| formula | space group | system | functional | remark | surface energy per unit area [J/m²] |
|---|---|---|---|---|---|
| delafossite CuAlO2 | R-3m | (11-20) surface, 10.0 Å film | DFT (PBEsol) | - | 1.49 |
| BaSr4O5 | #12 | (0 1 0)-oriented surface, 3.7 Å slab | rigid-ion Morse (force field) | - | 1.00 |
| MgZrPtAg | #216 | (1 1 0)-oriented surface, 7.0 Å slab | r2SCAN meta-GGA | - | 1.32 |
| LaMn2GeSi | #107 | (1 0 0)-oriented surface, 6.0 Å slab | SevenNet-0 (machine-learned potential) | - | 1.34 |
| Ti5In4Al | #123 | (1 1 0)-oriented surface, 8.3 Å slab | DFT (PBEsol) | - | 1.49 |
| BaSn2Te3 | #26 | (1 1 0)-oriented surface, 4.1 Å slab | HSE06 hybrid DFT | - | 0.20 |
| ZrCu2Ga | #225 | (1 1 0)-oriented surface, 6.5 Å slab | HSE06 hybrid DFT | doubtful: it includes the strain energy of another functional's geometry | 1.71 |
| Yb3Co | #62 | (1 0 0)-oriented surface, 14.3 Å slab | r2SCAN+rVV10 | doubtful: it includes the strain energy of another functional's geometry | 1.22 |